1. zinc-blende silicon carbide, Ti at an interstitial site: hybrid DFT (HSE06) nearest-neighbor Ti-C distance (charge state +4) 1.91 Å, nearest-neighbor Ti-C distance (charge state +3) 1.91 Å, nearest-neighbor Ti-C distance (charge state +2) 1.90 Å, nearest-neighbor Ti-C distance (charge state +1) 1.89 Å, nearest-neighbor Ti-C distance (charge state 0) 1.88 Å